## Cu3BiS2Te2 (Cmm2, #35)
LDA results
remark: doubtful: it includes the strain energy of another functional's geometry
formation energy: 0.13 eV per atom

## Y4Sc2C3 (C2/m, #12)
PET-MAD-S 1.6 (machine-learned potential) results
formation energy: -0.49 eV per atom

## CuAg7Ge (Imm2)
optB88-vdW results
remark: doubtful: it includes the strain energy of another functional's geometry
formation energy: 0.07 eV per atom

## HfSe2Cl2 (P-1)
r2SCAN+D3(BJ) results
formation energy: -1.53 eV per atom

## ZrSnS4 (P2/m)
SOGGA results
remark: doubtful: it includes the strain energy of another functional's geometry
formation energy: -0.93 eV per atom

## Ga5Al2P3Sb4 (R3m, #160)
r2SCAN results
formation energy: -0.31 eV per atom

## ScZr3 (P-6m2, #187)
HSE06 results
formation energy: -0.01 eV per atom

## ZnGaAlO4 (I-4, #82)
MS-PBEl results
remark: doubtful: it includes the strain energy of another functional's geometry
formation energy: -2.04 eV per atom

## ordered GeAs0.5P0.5 (I41md, #109)
HSE06 results
formation energy: 0.10 eV per atom

## Ag2CdGeS2Te2 (C2, #5)
MS2 results
remark: doubtful: it includes the strain energy of another functional's geometry
formation energy: -0.20 eV per atom

## LuZr3 (Pmm2, #25)
r2SCAN results
formation energy: 0.01 eV per atom

## ZnAlNO (Pca21, #29)
r2SCAN results
formation energy: -1.69 eV per atom

## Al4S4BrClI2 (P1, #1)
r2SCAN+D3(BJ) results
formation energy: -1.30 eV per atom

## W2IrPt (P4/mmm, #123)
MS-B86bl results
formation energy: -0.28 eV per atom

## Pb3SSe2 (P-3m1)
vdW-DF3-opt2 results
formation energy: -0.60 eV per atom

## AgCuTl2Se4 (I-42m)
PBEsol results
formation energy: -0.18 eV per atom